Calculated properties

CaGa₂O₄ (monocalcium gallate) (Pnma) | r²SCAN | G: 59 GPa | Young's modulus: 153 GPa
ZnAl2GeAs4 (I-42m), temperature: 300 | Boltzmann equation in r2SCAN | directionally averaged lattice contribution to the thermal conductivity at 300 K (DFT, r2SCAN): 29.3 W m⁻¹ K⁻¹ | lowest directional κL at 300 K (r2SCAN, phonon BTE): 28.85 W m⁻¹ K⁻¹ | r2SCAN Boltzmann-transport lattice thermal conductivity anisotropy (highest/lowest direction) at 300 K: 1.02 | mean phonon Γ/ω at 300 K (r2SCAN BTE): 0.43 % | relative coherence contribution to the lattice thermal conductivity at 300 K (BTE, r2SCAN): 0.31 %
ordered Mg₀.₅Cd₀.₅As₂ (F222) | HSE06 | calculated E_gap: 1.54 eV
Ac₄AsS₃ (Cmmm) | r²SCAN | polarization-dependent reflectance difference (555 nm): 1 points